Calculated properties

amorphous InGaZnO4, In atom (with a share of the trapped electrons; neighbours O at 2.09 and 2.35 Å; nearest metal Zn at 2.77 Å; 1.39 Å from the defect) at an O vacancy (charge 0; the missing O was bonded to 2 In and 2 Zn; nearest metals In at 1.4 Å, Zn at 1.8 Å, In at 2.4 Å, Zn at 2.8 Å and In at 3.8 Å)
functional: r2SCAN meta-GGA
remark: a learned potential made the glass
defect-induced increase in the s-electron population of the atom's sphere: 0.34